DFT results

harmonic transition-state theory on optB88-vdW//rev-vdW-DF2 predicts that the dissociation of adsorbed Al(CH₃)₂Cl into adsorbed Al(CH₃)₂ and Cl on Al/Ir-terminated IrAl(110) at a preadsorbed Ir coverage of 15.6 nm⁻² (surface cell area 1.02 nm²) (remark: the same calculation in rev-vdW-DF2 missed its lab check on clean surfaces' barriers; a bond is so stretched that an adsorbate may be little more than its pieces; an adsorbed state may be short-lived; it may split as it lands; the barrier may be far too high, as the path may not begin at the reactant's lowest pose; may be too fast, as any rise to the separated fragments isn't counted) has a log10(k_f/s⁻¹) at 200 °C of 9.1, a log10(k_f/s⁻¹) at 300 °C of 9.8 and a log10(k_f/s⁻¹) at 400 °C of 10.3.
PBE0-D3(BJ)/SMD//B3LYP-D4 predicts that the aqueous cleavage of the Si-Si bond of SiH2(OH)-SiH3 (a cluster model of silicon) by HF with H3O⁺ (3 further explicit waters, etchant at 1 mol/L, its parts already together, associative path) (remark: this method missed its lab check) has a ΔG(separated reactants → reactant complex) at 25 °C of 22.8 kJ/mol, a ΔG(separated reactants → TS1) for Si-F formation with 3 H transfers at 25 °C of 46.8 kJ/mol, a Gibbs energy of the addition intermediate at 25 °C measured from the isolated reactants of 16.2 kJ/mol, a G_rel of TS2 (Si–Si scission + 3 H transfers, 25 °C, zero at isolated reactants) of 106.1 kJ/mol and a Gibbs free energy of the product complex relative to the separated reactants at 25 °C of -83.9 kJ/mol.
r2SCAN molecular dynamics gives the recoil ejection of TiH from the surface of initially clean TiN(100) with 2.8 H atoms added per nm² (T = 0 K, supercell area 0.71 nm², one trajectory following a 8.873 eV outward normal recoil of the whole TiH species, with its Ti atom 1.74 Å deeper than the topmost atom and 5 Ti–N bonds to the surface) a Δz of TiH at 125.8 fs of 3.52 angstrom.
r2SCAN-D4/SMD//B3LYP-D4 gives aqueous Si–H hydrolysis on silicon with NH₃ as promoter (cluster model: Si(SiH₃)₂F-H) (3 additional explicit water molecules, 1 M etchant, associative mechanism) (remark: this method missed its lab check; the change with temperature is unreliable) a log10(k_Eyring/s⁻¹) per bond at 80 °C with 1 mol/L etchant of 6.7.
r2SCAN+rVV10//rev-vdW-DF2 predicts that the dissociation of adsorbed CHCHCHCHCCH into adsorbed CHCHCCHCCH and H on Ir(100) (remark: the same calculation in rev-vdW-DF2 missed its lab check) has a forward barrier E_a,fwd, referenced to the adsorbed reactant of 0.64 eV.
PBEsol ΔSCF on r2SCAN+rVV10 geometries predicts that a surface O atom (bonded to 3 Cu, and to Si of the adsorbate; 0.1 Å above the adsorbate-free surface's top heavy atom) beside reacted SiH2I2 (split into H2ISi (on Cu and O) and I (on Cu)) on bare Cu₂O (111) substrate (surface coverage 0.81 nm⁻²) (remark: its lab check passed, but had no case like this; another termination may be more stable; the surface is metastable, as it has a lower form; includes a rearrangement of the slab; other products may be lower) has a binding energy E_b of the oxygen 1s level with respect to the vacuum level of the surface without adsorbates (calibrated to one measured line) of 537.24 eV and an O 1s BE shift from the substrate signal of 1.23 eV.
rev-vdW-DF2//r2SCAN+rVV10 predicts that the reaction O-H* + ZrCp(NMe2)3 → O-Zr(C5H5)(NMe2)2* + HNMe2 (first ligand exchange) on hydroxylated anatase TiO₂(001), OH_t density = 4.7 nm⁻² (t = terminal) (1.28 nm² surface cell) (remark: r2SCAN+rVV10 missed its lab check on barriers; no saddle was found; the barrier from the intact adsorbed state is unknown) has an overall activation energy, largest rise from any state to a later one, with desorption included of 0.13 eV.
PBE0-D3(BJ)/SMD//B3LYP-D4 gives the hydrolytic cleavage of Si-O in Si(OH)₃-OH facilitated by NH₃, in water (3 additional explicit water molecules, 1 M etchant, associative mechanism) (remark: this method missed its lab check) a Gibbs free energy of the product complex relative to the separated reactants at 25 °C of 19.0 kJ/mol.
GGA-PBEsol predicts that the band of the antisymmetric Si-Cl stretch of Cl bonded to Si (one mode per cell) at the reacting site after the step SiHCl3(g) → SiHCl2* + Cl* (at the two atoms of one dimer (bare Si and bare Si)) on otherwise Cl-covered Si(001)-2×1 (2.4 nm² cell) (remark: not checked against measurements; the product may have lower forms; rough, from few k-points) has a per-cell infrared absorption intensity summed over x and y in the surface plane of 180 km/mol.
GGA-PBEsol predicts that tetragonal (P42/nmc) Hf0.5Zr0.5O2 with Gd on 12.5% of the cation sites and F on 6.25% of the anion sites (stress-free, one quasi-random Hf14Zr14Gd4O60F4 cell) (remark: the same calculation in r2SCAN+rVV10 missed its lab check; the tetragonal cell is distorted, and is tetragonal only on average) has an ε_r^S (static, mean) of 41.7, a lowest principal low-frequency permittivity at constant strain, electronic plus ionic of 22.9, a second-largest principal static permittivity at constant strain of 48.5 and a largest eigenvalue of the static dielectric tensor at fixed strain of 53.8.
r2SCAN+rVV10 gives NF₃ adsorbed on an amorphous HfO₂ surface carrying 6.7 F per nm² (intact molecule, surface coverage 0.84 nm^-2) (remark: one small patch, and a learned potential made the glass; the surface is metastable, as it has a lower form; at best metastable, as a reacted form is lower in r2SCAN+rVV10) an E_def,surf of 0.02 eV, an E(adsorbate in adsorbed geometry) − E(relaxed free adsorbate) of 0.02 eV, a ΔE_int of the deformed adsorbate and slab of -0.57 eV, a non-local dispersion part of the adsorption energy of -0.24 eV, a zero-point energy change upon adsorption (ΔZPE) of 0.04 eV and a highest normal-mode wavenumber of the adsorbate in the harmonic approximation of 1074 cm-1.
rev-vdW-DF2 gives the reaction SiHCl3* → SiHCl2* + Cl* on Si-terminated C54-TiSi2(111) precovered with 1.7 C6H6 per nm² (1.82 nm² cell) (remark: not checked against measurements; an adsorbed state may be short-lived) a ΔE_rxn (species adsorbed separately) of -0.72 eV.
r²SCAN gives a Zn atom (bonded to 4 O; 3.92 Å from the defect) at an O vacancy holding one H (charge +1; as H on metal; the missing O was bonded to 1 Ga and 2 Zn; nearest metals Ga at 1.7 Å, Zn at 1.9 Å, Zn at 3.3 Å, Zn at 3.3 Å and Ga at 3.3 Å) in a-Ga-Zn-O (cation ratio Ga:Zn = 1:2) (remark: not checked against measurements; a learned potential made the glass; without the cell's charged background, about 0.2 eV higher per unit of positive charge; with the core hole its sign may differ) a Zn 1s binding energy shift in the initial-state approximation, relative to the Zn mean in the pristine film of -0.27 eV and a defect-induced initial-state shift in the Zn 1s binding energy of the same atom of -0.05 eV.
r2SCAN+rVV10 predicts that the reaction SiH3* → SiH2* + H* (decomposition of an adsorbed fragment; the group's H moves to a surface Ge atom that is three or more bonds from its site, and its Si atom bonds to a surface Ge atom that is two bonds from its site) at the two atoms of one dimer (Ge-SiH3 and Ge-H) on otherwise clean 2×1-reconstructed Ge(001) under an in-plane strain of −3.0% (2.41 nm² surface cell) (remark: not checked against measurements) has a ΔE to the best-site product found of -0.33 eV.
harmonic transition-state theory on RPBE//rev-vdW-DF2 predicts that the reaction Al(dmap)I* → Al(dmap)* + I* on Al/Cu-terminated θ-CuAl2(101) (dmap: 1-dimethylamino-2-propoxide) has a log10(k_f/s⁻¹) at 200 °C of 9.1, a log10(k_f/s⁻¹) at 300 °C of 9.8, a log10(k_f/s⁻¹) at 400 °C of 10.2 and a log10 of the site-normalized backward rate constant in s⁻¹ at unit coverages, 300 °C of 9.1.
r2SCAN+rVV10 predicts that a substrate-free Hf₀.₅Zr₀.₅O₂ film 5 cation layers thick, cut parallel to the (211) plane of the antipolar Pbca crystal (indexed with a = 10.0 Å, b = 5.2 Å, c = 5.1 Å, alternating Hf/Zr layers, coverage of 3 HF per 90 Å² surface cell on each side) (remark: not checked against measurements; sensitive to the arrangement of H) has a ⟨M–O⟩ bond length of 4-coordinated O at the lower-vacuum-level termination of 2.18 angstrom, a mean Bader (AIM) charge per O atom bonded to 4 cations at the face whose vacuum level lies lower of -1.34 e, an average bond length of 2-fold cation-coordinated OH at the termination with the lower vacuum level of 2.19 angstrom and an average Bader charge q(OH) at sites with 2 nearest-neighbour cations on the face of lower vacuum level of -0.68 e.
r2SCAN+rVV10 predicts that the TaN/o-Hf₀.₅Zr₀.₅O₂/TaN stack in short circuit ((001)-oriented Pca2_1 film, Ta-terminated (111) electrodes) (single-domain ordered alloy with 8 cation layers, abrupt contacts to rock-salt TaN strained to the film's lattice, zero of polarization at cubic fluorite, polarized away from the top contact, where 1/2 F is added per outermost cation) (remark: not checked against measurements; an electrode reconstructed; an electrode reconstructed in the reference capacitor; includes any change in the interface's reconstruction) has an energy change from the stoichiometric interface (relative to F2 at 0 K, uncorrected) of -4.30 eV per F added.
B3LYP-D4/C-PCM with no outer waters predicts that the [Ni(HO₂)(H₂O)₅]2+ cation in aqueous media (octahedral, quartet, ligand bound by 1 O, protonated at O; ligand, in any protonation state: peroxide) (remark: a ligand is largely a radical, so the oxidation state is only formal) has an internuclear distance between the most positively charged H and the O bonded to it of 0.973 angstrom, a vibrational ZPE of 372.3 kJ/mol and a number of atoms coordinated to Ni of 6.
r²SCAN predicts that an O atom (bonded to 1 In and 2 Zn; to 2 In and 2 Zn without the defect; 2.84 Å from the defect) at an O vacancy with one H 3.9 Å away (charge +1; as H on metal; the missing O was bonded to 1 In and 3 Zn; the metals nearest to the vacant site are Zn at 2.0 Å, Zn at 2.1 Å, Zn at 2.4 Å, In at 2.5 Å and In at 3.0 Å) in amorphous In-Ga-Zn-O (In:Ga:Zn = 3:1:1) (remark: not checked against measurements; a learned potential made the glass; without the cell's charged background, about 0.2 eV higher per unit of positive charge; with the core hole its sign may differ) has an O 1s binding energy shift in the initial-state approximation, relative to the O mean in the pristine film of -0.06 eV and a defect-induced initial-state shift in the O 1s binding energy of the same atom of 0.08 eV.
rev-vdW-DF2//r2SCAN+rVV10 gives the reaction Sn-O-H* + SiCl4 → Sn-O-SiCl3* + HCl (next cycle's ligand exchange; following O-H* + SnCl4 → O-SnCl3* + HCl and then O-SnCl3* + H2O → O-SnCl2(OH)* + HCl and then O-SnCl2(OH)* + H2O → O-SnCl(OH)2* + HCl and then O-SnCl(OH)2* + H2O → O-Sn(OH)3* + HCl; the grafted Sn is bonded to one O and one OH of the surface) on α-cristobalite SiO2(101) with 4.9 single silanols per nm² (1.63 nm² cell) (remark: not checked against measurements; the starting surface has a lower form) an adsorption energy prior to reaction (negative values indicate binding) of -0.49 eV, a reaction energy with reactants and products at infinite separation of -0.52 eV, a final-state energy with the by-product desorbed, referenced to the isolated reactants (best site found) of -0.57 eV, a reaction energy ΔE_r before product desorption, referenced to the separated reactants of -0.80 eV and an energy required to desorb the gaseous product of 0.28 eV.
r2SCAN molecular dynamics gives the recoil ejection of Cl from the surface of chlorine-modified monolayer MoS₂ with 2.9 Cl per nm² (primary knock-on atom Cl, 4.29 Å deeper than the outermost atom, 2 Cl–Mo bonds to the slab, directed along the normal toward vacuum, 1.40 nm² cell, 0 K) (remark: not checked against measurements; it passes close to another atom; from the kinematics of one elastic head-on hit from behind, so not a sputtering threshold) an E_min for He ions to deliver the threshold recoil of 12.8 eV, an E_min for Ne ions to deliver the threshold recoil of 5.04 eV, an E_min for Ar ions to deliver the threshold recoil of 4.68 eV, an E_min for Kr ions to deliver the threshold recoil of 5.58 eV, an E_min for Xe ions to deliver the threshold recoil of 6.97 eV and an electron energy at which the maximum energy transfer T_max equals the threshold recoil energy of 70.5 keV.
HSE06 gives the Ni_{Zr} defect in monoclinic zirconium oxide (charge -2, spin 1, about C1 symmetry, nucleus: Ni with 5 O at 1.98 to 2.27 Å, part of the defect and with the most spin) (remark: not checked against measurements; the sign means little, as η is near 1) a NQCC of ⁶¹Ni of 8.27 MHz and a quadrupole asymmetry parameter of 0.96.
rev-vdW-DF2 predicts that Ni(CH₃N(CH₂)CH₂CH₂N(CH₃)CH₃)Cl₂ on the mixed Al/Ni termination of NiAl(110) (remark: some starts fell apart, so it may be short-lived) has a net atoms-in-molecules (AIM) charge of the adsorbate of -1.96 e and a work function change upon adsorption at one adsorbate per 1.64 nm² of -0.82 eV.
ωB97M-V/SMD//B3LYP-D4 gives NH₃-facilitated water attack on cluster-modeled ZrO₂ (Zr(OH)₃-OZr(OH)₃) with Zr-O bond rupture in an aqueous medium (hydrolysis in 1 M etchant with 3 extra explicit solvent waters) (remark: this method missed its lab check; rough, as its top isn't a saddle; the metal has fewer neighbors than in many solids, so may react far more easily than its film; the metal may hold too few waters; ωB97M-V's barriers on metals are below measured ones; forms with a further bridge, which can be much lower, were left out) a log10(k_Eyring/s⁻¹) per bond at 25 °C with 1 mol/L etchant of 4.6.
PBEsol ΔSCF on HSE06 geometries gives a Si atom (bonded to 4 O at 1.61 to 1.67 Å; 3.8 Å from the defect's centre; 0.8 Å into the amorphous SiO2 from the interface) at interstitial O (charge +2; 1.8 Å into the amorphous HfO2 from the interface) in a stack of amorphous HfO2 on amorphous SiO2 (remark: atoms' shifts narrowly missed their lab check; one small model of the interface; includes a wider rearrangement of the stack; atoms move off their sites; the frozen core made Si's shifts 12% too large in test molecules) a Si 2p XPS peak shift toward higher binding energy from the average position inside the amorphous SiO₂ before the defect is introduced of 0.60 eV, an initial-state component of the Si 2p binding-energy shift, referenced to the average peak position inside the pristine a-SiO₂ of 0.92 eV and a Si 2p binding energy shift arising from final-state effects, relative to the average line inside the amorphous SiO₂ in the absence of the defect of -0.32 eV.
PBEsol on r2SCAN+rVV10 geometries gives an unsupported w-AlN(0001) film (P6_3mc, 7 cation layers) (2×2 cell, 3 pairs of OH⁻ (+ face) and H⁺ (− face), 1 Al → Y per 33 Å² cell, dopants in the outermost cation plane at the − face) (remark: not checked against measurements; includes a lasting rearrangement of the host; sensitive to the arrangement of H) an E_vac offset change vs. undoped film (P+ face minus P− face) of 1.79 eV.
ωB97X-D3(BJ) gives the gas-phase ligand-exchange reaction BBr₃ + Al(CH₃)₂Cl → BBr₂Cl + Al(CH₃)₂Br a B–Cl internuclear separation for the new bond in the first-listed product of 1.73 angstrom, a Mayer bond order (MBO) of the newly formed B–Cl bond in the first product of 1.36, a first product's Hirshfeld charge on boron of 0.11 e, a new Al–Br bond length in the second product of 2.27 angstrom, an Al–Br Mayer bond order in the second product (new bond) of 1.12 and a partial atomic charge of aluminum in the second product (Hirshfeld method) of 0.55 e.
ωB97X-D3(BJ) predicts that the gas-phase ligand exchange MoCp2Cl2 + Si2H6 → MoHCp2Cl + SiH3SiH2Cl has a new Si–Cl bond length in the second product of 2.06 angstrom, a Si–Cl Mayer bond order in the second product (new bond) of 1.11 and a Hirshfeld charge q(Si) at the reaction site of product 2 of 0.25 e.
DD-PBE0 on HSE06 geometries gives the Al_{Si}–Al_{Si} center in Si₂N₂O (disilicon dinitride oxide) [Cmc2₁] (charge state +1, total spin 3/2, approximate point group C1) a total aluminum spin population of 0.00 electrons, a total nitrogen spin population of 2.82 electrons, a total oxygen spin population of 0.19 electrons and a total silicon spin population of -0.01 electrons.
r2SCAN+rVV10 predicts that adsorption of O₂ on InP(100)-(2×2) with P–P dimers, each bonded to one H (intact molecule, surface coverage 0.72 nm^-2) (remark: not checked against measurements; a bond of the surface opens) has a binding energy to the surface (negative if bound) of -1.44 eV.
rev-vdW-DF2 predicts that the reaction Ni(iPr-amd)* → Ni* + iPr-amd* on Ni/Si-terminated NiSi(010) (axes b < a < c) (iPr-amd: N,N'-diisopropylacetamidinate) has a d_TS(Ni-N), breaking bond of 3.81 angstrom, a ν_imag of the transition state (magnitude, slab frozen) of 46 cm-1, a q_ads(TS), net Bader charge of -1.11 e and a zero-point energy correction to the forward activation energy of -0.03 eV.
ωB97M-V/SMD//B3LYP-D4 predicts that the oxidation by aqueous H₂O₂ plus NH₃ of the Si-Si back bond of SiF₂-Si on an edge of an H-capped Si10 cluster ((100) model) (multi-step oxidation pathway, 3 extra explicit waters, 1 mol L⁻¹ pre-associated etchant) (remark: this method missed its lab check) has an electronic energy change on forming the reactant complex from the isolated reactants of -32.7 kJ/mol, an electronic energy change from the isolated reactants to the first TS (silicon–oxygen bond formation and 2 hydrogen transfers) of -28.5 kJ/mol, an electronic energy of the intermediate adduct with respect to the isolated reactants of -90.8 kJ/mol, an electronic energy of the second transition state relative to the separated reactants (Si-O forms, Si-Si breaks and O-O breaks) of -62.9 kJ/mol and an electronic energy change from the isolated reactants to the product complex of -620.0 kJ/mol.